{"formula": "zinc-blende CdS", "sg": "F-43m", "case": "interstitial Cu", "xc": "DD-RSH-CAM", "Cu–S nearest-neighbour bond length for charge +2 [Å]": 2.32, "Cu–S nearest-neighbour bond length for charge +1 [Å]": 2.48}
{"formula": "α-quartz SiO2", "sg": "P3221", "case": "Be on Si's site, charge -1, spin 1/2, about C1 symmetry, nucleus: Be with 4 O at 1.55 to 1.65 Å, part of the defect, 1.65 Å from the atom with the most spin", "xc": "hybrid DFT (HSE06)", "principal ⁹Be hyperfine value (smallest in size) [MHz]": 2.60, "principal ⁹Be hyperfine value (middle in size) [MHz]": 3.41, "principal ⁹Be hyperfine value (largest in size) [MHz]": 5.95}
{"formula": "reaction Ru(cyclo[CCHCHCHCHCH])(chd)* → Ru(chd)* + cyclo[CCHCHCHCHCH]* on Ru(0001) precovered with 7.5 CO per nm²", "case": "1.59 nm² cell, chd: 1,3-cyclohexadiene", "xc": "rev-vdW-DF2", "remark": "this method puts whole depositions too far uphill", "energy change of the surface reaction, each species adsorbed on its own [eV]": 0.24}
{"formula": "the reaction CH3OH* → CH2OH* + H* on Si-terminated PtSi(011) (axes b < a < c)", "xc": "optB88-vdW//rev-vdW-DF2", "remark": "not checked against measurements", "energy change of the surface reaction, each species adsorbed on its own [eV]": -0.49}
{"formula": "vacuum-separated HfO₂ (1̄01) slab containing 8 cation layers and constructed from the monoclinic structure (space group P21/c)", "case": "each face with 3 O exchanged for NH per 35 Å²", "xc": "r2SCAN+rVV10", "remark": "not checked against measurements", "γ_surf (mean of both faces, relative to the crystal and free NH3 and H2O at 0 K) [J/m^2]": 3.20, "energy above the monoclinic bulk (space group P21/c), with NH₃ and H₂O referenced to the free molecules at 0 K [meV per cation]": 865.0, "E_sub per O replaced by NH (referenced to the clean slab, NH₃ consumed, H₂O formed, negative if favored) [eV]": 0.971}
{"formula": "O-covered Mo(110) (0.50 ML, threefold sites, 2×1)", "case": "surface Mo atom (bonded to H, O and 10 Mo, and to S of the adsorbate; 1.1 Å below the adsorbate-free surface's top heavy atom) beside reacted MeSH (split into CH3S (on Mo) and H (on Mo)), coverage 0.89 × 10¹⁴ cm⁻²", "xc": "r2SCAN+rVV10", "remark": "other products may be lower", "Mo–H bond length [Å]": 1.85, "Mo–O bond length [Å]": 2.10, "Mo-Mo bond length (min) [Å]": 2.66, "upper end of the Mo–Mo bond-length range [Å]": 3.25, "Mo–S(ads) bond length [Å]": 2.51}
{"formula": "atomic N adsorbed on a free monolayer of MoS2, with one top S in 16 missing", "case": "coverage of 0.72 × 10¹⁴ cm⁻²", "xc": "r2SCAN+rVV10", "surface deformation energy [eV]": 0.18, "interaction energy between the distorted adsorbate and distorted surface [eV]": -6.07, "change in nonlocal dispersion energy on adsorption [eV]": -0.14, "change in vibrational zero-point energy (ZPE) due to adsorption [eV]": 0.10, "maximum harmonic frequency of the adsorbate [cm^-1]": 578}
{"formula": "dissociation of adsorbed SiClF₃ into adsorbed SiF₃ and an adsorbed Cl atom on Si-terminated IrSi(011) (axes b < a < c)", "xc": "RPBE//rev-vdW-DF2", "remark": "the reactant is unbound in this method, so this means little", "activation energy (E_a) relative to the adsorbed reactant state [eV]": 0.89}
{"formula": "Nb (niobium)", "sg": "Im3̄m", "case": "self-supporting film (orientation (100), thickness 0.5 nm), 3 ML thick", "xc": "PBEsol on rescaled r2SCAN geometries", "remark": "not checked against measurements", "E − E_bulk per atom at 0 K [eV atom⁻¹]": 1.109, "excess energy per unit nominal surface area at 0 K [J/m^2]": 2.47}
{"formula": "fluorinated β-Ga₂O₃ (010) surface with an F coverage of 11.6 nm⁻²", "case": "reaction Ga* + 3 F* + HNMe2(g) → Ga vacancy + GaF2(NMe2)(g) + HF(g) at a top Ga atom (originally bonded to 3 F and 2 O), cell area 1.37 nm²", "xc": "rev-vdW-DF2//r2SCAN+rVV10", "remark": "r2SCAN+rVV10 missed its lab check on which materials etch; the surface is metastable, as it has a lower form", "overall reaction energy per removed atom [eV]": 4.17}
{"formula": "amorphous 3:1:2 indium-gallium-zinc oxide", "case": "In atom (with a share of the trapped electrons; neighbours O at 2.10, 2.24 and 2.34 Å; nearest metal Zn at 2.96 Å; 3.68 Å from the defect) at interstitial H (charge -1; as a hydroxyl; nearest metals Zn at 2.4 Å, Zn at 2.4 Å, In at 2.6 Å, In at 2.7 Å and In at 2.9 Å)", "xc": "LAK ΔSCF on r2SCAN geometries", "remark": "not checked against measurements; a learned potential made the glass; the structure isn't a minimum in HSE06; it may ionize in a larger cell; metals trap two of the electrons, and in HSE06 such forms are almost never as stable as charge +1; includes a lasting rearrangement of the glass; without the cell's charged background, about 0.2 eV higher per unit of positive charge", "In 3d core-level binding energy shift relative to the In average in the defect-free film [eV]": -0.28}
{"formula": "calcium–vanadium neutral-atom pair in isolation", "case": "ΔE = E_pair − ΣE_atom, lowest electronic state identified", "xc": "scalar-relativistic LDA", "remark": "not checked against measurements", "interatomic potential energy U(r) at r = 0.2 Å [eV]": 8799.7, "interatomic potential energy U(r) at r = 0.25 Å [eV]": 5530.2, "interatomic potential energy U(r) at r = 0.3 Å [eV]": 3622.3, "interatomic potential energy U(r) at r = 0.35 Å [eV]": 2449.7, "interatomic potential energy U(r) at r = 0.4 Å [eV]": 1704.4, "interatomic potential energy U(r) at r = 0.45 Å [eV]": 1225.3}
{"formula": "the gas-phase reaction TaCl4(iPr-amd) → TaCl4 + iPr-amd", "case": "iPr-amd: N,N'-diisopropylacetamidinato", "xc": "a collision-limit estimate on CCSD(T)//PBE0-D3(BJ)", "remark": "not checked against measurements", "log10 of an upper bound on the high-pressure rate constant in s⁻¹ at 200 °C": -23.1, "log10 of an upper bound on the high-pressure rate constant in s⁻¹ at 300 °C": -15.4, "log10 of an upper bound on the high-pressure rate constant in s⁻¹ at 400 °C": -9.9}
{"formula": "gas-phase reaction ZnMe(SiH3) → ZnMe + SiH3", "xc": "a collision-limit estimate on CCSD(T)//PBE0-D3(BJ)", "remark": "not checked against measurements", "log10 of an upper bound on the high-pressure rate constant in s⁻¹ at 200 °C": -15.3, "log10 of an upper bound on the high-pressure rate constant in s⁻¹ at 300 °C": -9.6, "log10 of an upper bound on the high-pressure rate constant in s⁻¹ at 400 °C": -5.6}
{"formula": "short-circuited VN/o-Hf₀.₅Zr₀.₅O₂/VN heterostructure (polar Pca2_1 phase, N-terminated electrodes, all layers (111)-oriented)", "case": "single-domain ordered-alloy slab with 6 cation planes, rock-salt-structured VN strained to match it, abrupt contacts, P = 0 for cubic fluorite", "xc": "LDA on r2SCAN+rVV10 geometries", "remark": "not checked against measurements; the electrode is strained by up to 6.9%; an electrode reconstructed", "out-of-plane E-field in the film (negative if depolarizing) [MV/cm]": -0.7}
{"formula": "amorphous InGaZnO₄", "case": "O atom (bonded to 3 In; 3.41 Å from the defect) at an O vacancy holding two H (charge 0; as two H on metals; the missing O was bonded to 2 Ga and 1 Zn; nearest metals Ga at 1.9 Å, Zn at 2.1 Å, Ga at 2.5 Å, Ga at 3.1 Å and Zn at 3.4 Å)", "xc": "DFT (r2SCAN)", "remark": "such values missed their lab check; a learned potential made the glass", "¹⁷O QCC (C_Q) [MHz]": 4.75, "electric field gradient asymmetry parameter": 0.41}
{"formula": "InAl₇N₈", "sg": "Cm", "case": "B_In defect, ordered phase of the alloy", "xc": "DFT (r2SCAN)", "QTAIM charge of the B atom with the defect in the 0 charge state [e]": 2.17}
{"formula": "clean C54-TiSi₂(001) relative to a-SiO₂ with a surface coverage of 4.1 OH nm⁻²", "case": "initial uptake of tricarbonyl(trimethylenemethane)ruthenium after the inhibitor aniline (100 Pa; a layer with a one-molecule gap in each cell wherever it stays), under 10 Pa of precursor", "xc": "transition-state theory on optB88-vdW//r2SCAN+rVV10 (no better than guessing on published processes)", "remark": "r2SCAN+rVV10 missed its lab check on sticking probabilities; first steps on ideal surfaces, not a film's selectivity; one patch of a glass that a learned potential made; the limits are for a further step that takes 1 s or no time; the reference surface relaxed to a lower form; the slab has a lower form; this approach missed its lab check on selectivity; uptake on TiSi2(001) is rough", "lower-bound log₁₀ uptake-rate ratio, TiSi₂(001)/SiO₂, at 150 °C": -20.7, "lower-bound log₁₀ uptake-rate ratio, TiSi₂(001)/SiO₂, at 250 °C": -19.5, "lower-bound log₁₀ uptake-rate ratio, TiSi₂(001)/SiO₂, at 350 °C": -18.6, "upper limit of log10 of the uptake rate on TiSi₂(001) over that on SiO₂ at 150 °C": -11.6, "upper limit of log10 of the uptake rate on TiSi₂(001) over that on SiO₂ at 250 °C": -7.4, "upper limit of log10 of the uptake rate on TiSi₂(001) over that on SiO₂ at 350 °C": -4.3}
{"formula": "HN(CH₃)₂ adsorbed on Si-terminated MnP-type RhSi(011) (axes b < a < c)", "xc": "rev-vdW-DF2", "remark": "this method missed its lab check", "chemisorption or physisorption energy (negative if bound) [eV]": -1.60, "formation energy relative to CH₄(g), NH₃(g) and H₂(g) [eV]": 0.29}
{"formula": "3R-indium monoselenide", "case": "Si_Se defect, at the 3a Wyckoff position with 3 In nearest neighbours, average distance 2.65 Å", "xc": "hybrid DFT (HSE06)", "remark": "a further charge may be stable", "most positive stable charge state [e]": 0.00, "q_min (lowest stable charge state) [e]": -1}
{"formula": "amorphous 2:3:1 indium-gallium-zinc oxide", "case": "In atom (neighbours O at 2.10, 2.13, 2.16, 2.21, 2.23 and 2.36 Å; nearest metal Ga at 3.03 Å; 4.51 Å from the defect) at an O vacancy holding one H (charge 0; as H on metal; the missing O was bonded to 2 Ga and 1 Zn; nearest metals Zn at 2.1 Å, In at 2.1 Å, In at 2.5 Å, Ga at 3.2 Å and Ga at 3.6 Å)", "xc": "HSE06 on r2SCAN geometries", "remark": "not checked against measurements; a learned potential made the glass; this method's Ga and In couplings were 30 to 70% too small in two measured radicals; the isotropic part lacks core polarization; this form is never the stable one in HSE06", "¹¹⁵In Fermi contact hyperfine coupling [MHz]": 81.8, "smallest-magnitude eigenvalue of the In-115 hyperfine matrix [MHz]": 80.2, "¹¹⁵In hyperfine interaction along the principal axis of second-strongest coupling [MHz]": 80.8, "largest-magnitude eigenvalue of the In-115 hyperfine matrix [MHz]": 84.3}
{"formula": "Al₃Sc (scandium trialuminide)", "sg": "Pm3̄m", "case": "self-supporting film (orientation (100), thickness 0.61 nm), 3 atomic planes, both outermost planes Al, [011] transport at 300 K", "xc": "RPBE on rescaled r2SCAN geometries", "remark": "not checked against measurements", "ballistic conductance per width G/W at -0.2 eV relative to the Fermi level [G₀/nm]": 8.06, "ballistic conductance per width G/W at -0.1 eV relative to the Fermi level [G₀/nm]": 7.52, "ballistic conductance per width G/W at +0.1 eV relative to the Fermi level [G₀/nm]": 4.38, "ballistic conductance per width G/W at +0.2 eV relative to the Fermi level [G₀/nm]": 4.06}
{"formula": "4H-SiC", "sg": "P63mc", "case": "B on C's site next to B on Si's site, 4H polytype, charge -1, spin 1/2, on the hexagonal site of Si and the quasi-cubic site of C, about Cs symmetry, nucleus: C with 1 B at 1.70 Å and 3 Si at 1.90 to 1.91 Å, 2.92 Å from the atom with the most spin, mean of 2 alike", "xc": "DD-PBE0 on HSE06 geometries", "carbon-13 contact hyperfine coupling [MHz]": 12.5, "b(¹³C) (where A∥ = a + 2b) [MHz]": 5.57, "site spin magnetisation (Voronoi-cell integration) [electrons]": 0.051}
{"formula": "stepped Si(001)-(2×1) with nonrebonded SB steps, H-terminated except at the reaction site", "case": "reaction SiH2Cl* + H* → SiH2* + HCl(g) (elimination from an adsorbed fragment; the group's Cl leaves with the other site's H) at two neighbouring atoms of a step's edge (Si-SiH2Cl and Si-H), surface supercell of 4.73 nm²", "xc": "r2SCAN+rVV10", "remark": "the path's product lies well above the lowest", "ΔE_ZPE of the reaction, with the products at infinite separation [eV]": -0.09}